Compound	Space group	Theory	Remark	E_form [eV atom⁻¹]
SrBaNb2O6	No. 123	RPBE	doubtful: it includes the strain energy of another functional's geometry	-2.6
Co2GeSi	No. 11	SCAN	doubtful: it includes the strain energy of another functional's geometry	-0.3
InGa2Al3N6	Cm	DFT (PBEsol)	doubtful: it includes the strain energy of another functional's geometry	-0.9
Hf3Cu4Ga2	No. 189	r2SCAN meta-GGA	-	-0.4
CdZnSe2	No. 186	DFT (PBE)	-	-0.6
TaWMoN3	No. 146	SevenNet-0 (machine-learned potential)	-	-0.5
Y2ScAlN4	No. 160	DFT (PBE)	doubtful: it includes the strain energy of another functional's geometry	-1.5
Ni3Cu3In2	No. 25	DFT-LDA	-	-0.1
CoPdNi2	No. 12	r2SCAN meta-GGA	doubtful: it includes the strain energy of another functional's geometry	0.1
Mg2Co3Cu3C2	No. 115	r2SCAN meta-GGA	doubtful: a missing or small moment may come from starting with too little spin, or none	0.2
Hf3Ti2WN6	No. 6	PET-OMat-S (machine-learned potential)	-	-1.5
Ta3NiSi4	No. 6	DFT (PBEsol)	-	-0.4